## Ti$_3$NbHfC$_5$ (110) [I4mm], film thickness 8.8 Å
mBEEF results
average DOS within approximately ±0.2 eV of the Fermi level: 0.210 states/eV per atom

## ordered Ta$_{0.5}$Nb$_{0.5}$Pd$_3$ [P-6m2]
HSE06 results
bulk modulus B: 221 GPa

## Ge$_9$Si$_5$ [Cm], P substituting for Ge (P$_{Ge}$) (site 2 of 9), sublattice concentration 1/27
PBEsol results
substitution energy: 0.48 eV

## Cu$_5$Rh (101) [P4/mmm], film thickness 10.0 Å
r2SCAN results
work function: 4.60 eV